DFT results

Within r2SCAN+rVV10, FeB-type HfB is found to have a net magnetization of 0.00 μB/atom.

The (21-31) surface of Y2Pt3Cu (R-3m) was studied in r2SCAN meta-GGA, where its surface energy σ equals 1.57 J/m^2.

MgZrS₃O₁₂ (R3̄) was studied in r2SCAN+rVV10, where its incompressibility equals 35 GPa.

PtK₂As₂ (Cmcm) was studied in r2SCAN meta-GGA, where its atomic volume equals 28.1 Å^3/atom.